LAK on r²SCAN geometries gives an O atom (bonded to 1 Ga and 3 Zn at 1.84 to 2.27 Å) in amorphous InGaZnO4 (defect-free, quenched sample 7) (remark: such values missed their lab check; a learned potential made the glass) a C_Q(¹⁷O) of 2.00 MHz.